DFT results

We ran PBEsol on HSE06 geometries on carbon substituting for oxygen adjacent to fluorine substituting for oxygen in cubic indium sesquioxide (charge 0, spin 1/2, about C1 symmetry, nucleus: In with 4 O at 2.11 to 2.23 Å and 1 C at 2.17 Å, 2.17 Å from the atom with the most spin) (remark: this charge is never the stable one; the sign means little, as η is near 1) and found that its indium-115 quadrupole coupling constant eQV_zz/h is -326 MHz.